DFT results

Formula	Space group	Method	Remark	Conduction-band effective mass [m0]
BaO8Sr3Zn4	No. 6	DFT-PBEsol	-	0.31
BaInO6I	P312	r2SCAN+D3(BJ)-ATM	-	0.52
Al4GaN5	No. 44	r2SCAN+D4	doubtful	0.38
As2O2Sr2Te3	No. 12	r2SCAN+D4	-	0.32
AsPPdRb2	No. 11	optB88-vdW	doubtful	0.57
In3AlSe6	Cm	HSE06+D3(BJ)	doubtful	0.35
C3CdN6Zn2	No. 12	DFT-r2SCAN	doubtful	0.69
double perovskite Ba2MgO6Te	-	v2-sregTM	-	0.35
AsMgPSi	No. 24	DFT (LDA)	-	0.32
CdMgPSb3Si2	No. 1	DFT-r2SCAN	doubtful	0.21
Ba2CaS2Se2Sn	No. 10	DFT-r2SCAN	-	0.45
Br3CsCuFr3	No. 38	vdW-DF2	-	0.57
BaSiF6 (barium silicofluoride)	No. 225	N12	-	0.64
AsBInN	No. 38	AK13	-	0.36
CaLa2ZrO6	R3	DFT-r2SCAN	doubtful	1.44
BeBr3Cs	No. 36	EV93	-	0.40
Hg2MgS5Zn2	No. 44	DFT-r2SCAN	-	0.17
HfSSe5Zr2	No. 156	DFT-r2SCAN	-	0.52
Hg2Tl4ClF3	C222	DFT-r2SCAN	-	0.30
ZnTiF6 (zinc fluorotitanate)	No. 12	mBEEF	doubtful	7.39
GaTaO4 (gallium orthotantalate)	No. 109	DFT (LDA)	-	0.84
Cl6LuRb3	No. 148	optPBE-vdW	-	0.47
Ga2SiTe	No. 122	TM	-	0.33
MgCd2ZnSTe3	Amm2	mTASK	-	0.20